- α-quartz SiO2(10-10) with 7.6 vicinal silanols per nm², after replacing 0.8 OH per nm² by F, 1.31 nm² slab cell: r²SCAN+rVV10 number of broken back bonds per cell 0
- initially bare rutile GeO2(110), after adsorbing 1.9 HCl per nm², 1.07 nm² cell: r²SCAN+rVV10 (remark: sensitive to the slab's thickness) number of broken back bonds per cell 0
- AlN(0001) (0.75 ML OH and 0.25 ML H2O filling the Al top sites) + 8.0 HF adsorbed per nm², 1.00 nm² slab cell: r²SCAN+rVV10 (remark: a rebuilt layer, which a real surface needn't reach; the polar slab has an unscreened field; the starting surface has a lower form) number of broken back bonds per cell 6
- Al(100) slab, initially bare, with S surface coverage of 6.3 atoms per square nanometre, 1.27 nm² slab cell: r²SCAN+rVV10 (remark: a rebuilt layer, which a real surface needn't reach) number of broken back bonds per cell 8
- m-ZrO2(001) with 7.5 bridging OH nm⁻², after F substitution of 0.9 OH nm⁻², 1.07 nm² slab cell: r²SCAN+rVV10 number of broken back bonds per cell 0
- Ag(100) slab, initially bare, with O surface coverage of 3.0 atoms per square nanometre, 1.33 nm² slab cell: r²SCAN+rVV10 number of broken back bonds per cell 0
- initially bare GaN(10-10), after adsorbing 4.1 Cl per nm², 0.99 nm² cell: r²SCAN+rVV10 number of broken back bonds per cell 0
- W(110) slab, initially bare, with I surface coverage of 4.7 atoms per square nanometre, 0.85 nm² slab cell: r²SCAN+rVV10 number of broken back bonds per cell 0